r²SCAN gives Zn2(SO3)(SO4) in No. 2 an elastic constant (C45) of -8.5 GPa, an elastic constant (C46) of -3.0 GPa and an elastic constant (C56) of -1.9 GPa. r2SCAN+U gives Ba2NpHfO6 in C2/m an electrons per atom (filled shells, Ba 5p) of 5.9, a band centre from the valence band top (filled shells, Ba 5p) of -12.23 eV, an electrons per atom (filled shells, Np 6d) of 1.5, a band centre from the valence band top (filled shells, Np 6d) of -3.85 eV, an electrons per atom (filled shells, Np 5f) of 3.8 and a band centre from the valence band top (filled shells, Np 5f) of -0.90 eV. r2SCAN+rVV10 gives the yttrium tin selenide Y2SnSe4 in No. 63 a density of 5.33 g/cm³. r2SCAN+rVV10 gives the cesium cadmium indium chloride CsCdIn2Cl5 in No. 140 a volume of 29.5 Å³/atom. r2SCAN+U+rVV10 gives PaTiCl6 in C2/m a mean Bader charge (Pa) of 2.47 e, a mean Bader charge (Ti) of 1.60 e and a mean Bader charge (Cl) of -0.68 e. r²SCAN predicts that Ir2CrGa in P4/mmm has a sizes of spin moments (with spin-orbit coupling, Cr) of 2.45 μB. r2SCAN+rVV10 predicts that La3SbP2 in Immm has a shear modulus of 41.8 GPa, a Young's modulus of 104 GPa, a Poisson ratio of 0.25, a density of 5.54 g/cm³, a hydrostatic bulk modulus of 68.9 GPa and a universal anisotropy index of 0.88. HSE06 predicts that the calcium gallium antimonide Ca3GaSb3 in No. 64 has a calculated band gap of 0.38 eV.